Formula	System	Theory	Remark	Result
isolated neutral Fe–Ag atom pair	lowest electronic state found, the interaction energy over the bare nuclei's repulsion	scalar-relativistic r2SCAN	not checked against measurements	screening function at an interatomic distance of 0.3 Å 0.134; screening function at an interatomic distance of 0.35 Å 0.105; screening function at an interatomic distance of 0.4 Å 0.0834; screening function at an interatomic distance of 0.45 Å 0.0674; screening function at an interatomic distance of 0.5 Å 0.0551; screening function at an interatomic distance of 0.6 Å 0.0352
an isolated pair of neutral Ne and As atoms	lowest electronic state found, the interaction energy over the bare nuclei's repulsion	scalar-relativistic r2SCAN	not checked against measurements	screening function at an interatomic distance of 2.8 Å 7.27e-05; screening function at an interatomic distance of 3 Å 3.55e-05; screening function at an interatomic distance of 3.25 Å 1.19e-05
isolated neutral Pd–Ag atom pair	lowest electronic state found, the interaction energy over the bare nuclei's repulsion	scalar-relativistic r2SCAN	not checked against measurements	screening function at an interatomic distance of 0.8 Å 0.0150; screening function at an interatomic distance of 0.9 Å 0.0103; screening function at an interatomic distance of 1 Å 0.00729; screening function at an interatomic distance of 1.1 Å 0.00518; screening function at an interatomic distance of 1.2 Å 0.00368; screening function at an interatomic distance of 1.3 Å 0.00257
isolated neutral He–Rb atom pair	lowest electronic state found, the interaction energy over the bare nuclei's repulsion	scalar-relativistic r2SCAN	not checked against measurements	screening function at an interatomic distance of 0.7 Å 0.0505; screening function at an interatomic distance of 0.8 Å 0.0385; screening function at an interatomic distance of 0.9 Å 0.0303; screening function at an interatomic distance of 1 Å 0.0241; screening function at an interatomic distance of 1.1 Å 0.0192; screening function at an interatomic distance of 1.2 Å 0.0151
isolated neutral Li–Bi atom pair	lowest electronic state found, the interaction energy over the bare nuclei's repulsion	scalar-relativistic r2SCAN	not checked against measurements; lacks spin-orbit coupling, which matters here	screening function at an interatomic distance of 0.7 Å 0.0319; screening function at an interatomic distance of 0.8 Å 0.0231; screening function at an interatomic distance of 0.9 Å 0.0166; screening function at an interatomic distance of 1 Å 0.0121; screening function at an interatomic distance of 1.1 Å 0.00891; screening function at an interatomic distance of 1.2 Å 0.00663
isolated neutral O–Re atom pair	lowest electronic state found, the interaction energy over the bare nuclei's repulsion	scalar-relativistic r2SCAN	not checked against measurements; lacks spin-orbit coupling, which matters here	screening function at an interatomic distance of 1.4 Å -0.000443; screening function at an interatomic distance of 1.5 Å -0.000821
isolated neutral Mg–Re atom pair	lowest electronic state found, the interaction energy over the bare nuclei's repulsion	scalar-relativistic r2SCAN	not checked against measurements	screening function at an interatomic distance of 0.6 Å 0.0331; screening function at an interatomic distance of 0.7 Å 0.0226; screening function at an interatomic distance of 0.8 Å 0.0161
an isolated pair of neutral Pd and Cd atoms	lowest electronic state found, the interaction energy over the bare nuclei's repulsion	scalar-relativistic r2SCAN	not checked against measurements	screening function at an interatomic distance of 0.8 Å 0.0152; screening function at an interatomic distance of 0.9 Å 0.0106; screening function at an interatomic distance of 1 Å 0.00758; screening function at an interatomic distance of 1.1 Å 0.00544; screening function at an interatomic distance of 1.2 Å 0.00389; screening function at an interatomic distance of 1.3 Å 0.00275